We ran DFT-PBE on PtAu (Cmme) (4 + 4 superlattice) and found that its N(E) within ~0.4 eV of EF is 0.752 states/eV per atom.